First-principles data

At the GGA-PBEsol level, ScRbGeBr6 (P312, No. 149) (remark: without LO-TO splitting) shows an ω_max(Γ) of 253 1/cm. According to r²SCAN, MoTa2HfC3 (Cm, No. 8) has an average volume per atom of 12.4 Å^3/atom. According to r²SCAN, Sn6Au2Pd(100) (C2/m, No. 12) (20.2 Å film) has a calculated band gap of 0.00 eV. At the r²SCAN+D3(BJ)-ATM level, Zn at the Na position (Zn_Na) in Na2CS3 (C2/c, No. 15) (1 in 12) shows a substitutional energy of 2.04 eV. At the GGA-PBEsol level, Zn at the Ge position (Zn_Ge) in D019 Mn3Ge (1 in 6) shows a density of states N(E) averaged over approximately E_F ± 0.4 eV of 1.268 states/eV per atom, a spin polarization near the Fermi level of 43.37 %, a cell spin magnetic moment of 23.34 Bohr magnetons and a maximum local spin moment of 1.476 Bohr magnetons. At the r²SCAN level, Al7GaSb7As (Pmm2, No. 25) shows a formation energy of -0.27 eV atom⁻¹. At the HSE level, ZnBa2NAs (P21/m, No. 11) shows a calculated band gap of 1.39 eV. At the r²SCAN level, Sc at the Al position (Sc_Al) (3-fold site) in Al2Ga2N3P (R3m, No. 160) (1 in 8) shows a substitutional energy of -0.85 eV. At the r²SCAN level, the (100) surface of TiIr2 (Cmmm) (7.7 Å film) shows a density of states N(E) averaged over approximately E_F ± 0.2 eV of 0.828 states/eV per atom. At the r²SCAN level, NaCuZrTe3 (Pnma) shows a calculated band gap of 0.26 eV. According to GGA-PBEsol, the (101) surface of MoPt (P4/mmm) (11.3 Å film) has a density of states N(E) averaged over approximately E_F ± 0.2 eV of 1.057 states/eV per atom. According to HSE, InFe2Hf3(110) (P4/mmm, No. 123) (12.9 Å film) has a calculated band gap of 0.00 eV. According to AM05, LiK2BP2 (C2/m, No. 12) has a m_e* of 0.73 m_0. According to optPBE-vdW, TiScSi (P4/nmm, No. 129) has a formation energy of -0.68 eV atom⁻¹. According to HSE, ReK3H6(110) (Fm-3m, No. 225) (9.0 Å film) (remark: doubtful) has an electron affinity of 1.53 eV. According to HSE, Ga3RhCa (I4mm, No. 107) has a density of states N(E) averaged over approximately E_F ± 0.4 eV of 0.396 states/eV per atom. According to r²SCAN, Zr4AsN2S (P-6m2, No. 187) has an average volume per atom of 15.4 Å^3/atom. According to r²SCAN, Mo at the Ti position (Mo_Ti) in In2Cu4MnTi (P4/mmm, No. 123) (1 in 4) has a density of states N(E) averaged over approximately E_F ± 0.4 eV of 0.378 states/eV per atom, a spin polarization near the Fermi level of 6.32 %, a cell spin magnetic moment of 18.51 Bohr magnetons and a maximum local spin moment of 4.104 Bohr magnetons. At the rev-vdW-DF2 level, a neutral Ge-site vacancy (V_Ge) (next to 2 Ge and 2 Sn) in Sn4SiGe3 (Pmm2, No. 25) (32-atom cell) shows a density of states N(E) averaged over approximately E_F ± 0.4 eV of 0.248 states/eV per atom. According to GGA-PBEsol, Ni4Pd3Pt (I4/mmm, No. 139) has a lowest zone-center optical phonon frequency (negative if imaginary) of 103.4 1/cm. According to GGA-PBEsol, a neutral Np-site vacancy (V_Np) in NaCl-type NpS (32-atom cell) has a density of states N(E) averaged over approximately E_F ± 0.4 eV of 2.759 states/eV per atom, a spin polarization near the Fermi level of 79.87 % and a maximum local spin moment of 3.342 Bohr magnetons. At the HSE level, the (10-10) surface of La3Rh2In3 (P-62m) (13.2 Å film) shows a calculated band gap of 0.00 eV. At the LDA level, U2N3(0001) (P-3m1, No. 164) (11.3 Å film) (remark: doubtful: it includes the strain energy of another functional's geometry) shows a γ_surf of 1.56 J/m^2. At the PET-MAD-S 1.6 (machine-learned potential) level, ZrTiSn (P-62m) shows a Hill shear modulus of 46.76 GPa, a VRH Young's modulus of 122.1 GPa, a single-crystal elastic constant C11 of 161.4 GPa, a single-crystal elastic constant C12 of 74.13 GPa, a single-crystal elastic constant C13 of 84.25 GPa and a single-crystal elastic constant C33 of 133.7 GPa.